First-principles data

| Compound | Space group | Case | Theory | Remark | Result |
|---|---|---|---|---|---|
| CaAgBi intermetallic | Cmc21, #36 | - | MN15-L | - | calculated band gap 0.00 eV |
| CaPtGeSi2 | I4mm, #107 | - | DFT (LDA) | doubtful: it includes the strain energy of another functional's geometry | formation energy -0.67 eV/atom |
| CaZn intermetallic | R-3m, #166 | (11-20) surface, 8.7 Å thick film | HSEsol | - | density of states within about 0.2 eV of the Fermi level 0.728 states/eV per atom |
| HoOH | F-43m | (110) surface, 9.2 Å film | DFT (PBEsol) | - | surface energy 1.03 J/m2 |
| InGa2AsSb2 | P3m1, #156 | Zn_Ga center (site 2 of 4), sublattice concentration 1/12 | WC | doubtful: it includes the strain energy of another functional's geometry | substitution energy 0.66 eV |
| magnesium molybdenum nitride MgMoN2 | P63/mmc, #194 | Sc_Mg center, 12.5% Sc substitution | DD-PBE0 | doubtful | calculated widest gap near the Fermi level 0.691 eV; net spin moment of the cell 0.500 μB; largest spin moment on one atom 0.063 μB |
| Ti4FePd3 intermetallic | P4/mmm, #123 | - | EAM (force field) | - | bulk modulus 124 GPa |
| magnesium silicide | Pnma, #62 | Sn_Si center, sublattice concentration 1/16 | AM05 | - | density of states within about 0.4 eV of the Fermi level 0.237 states/eV per atom |
| Zr2Pd9Ga | P4/mmm | - | r2SCAN+SOC | - | density of states within about 0.4 eV of the Fermi level 0.306 states/eV per atom |
| GaPOS3 | P1, #1 | neutral P_Ga center, 36-site supercell | DD-PBE0 | - | calculated widest gap near the Fermi level 3.523 eV; calculated gap between filled and empty levels 3.523 eV |
| Ra2TeF2 | I4/mmm, #139 | (100) surface, 8.9 Å thick film | HLE16 | - | electron affinity 1.88 eV |
| K2Al2Se3S | P1, #1 | - | DFT (PBEsol) | - | electron effective mass 0.27 m_e |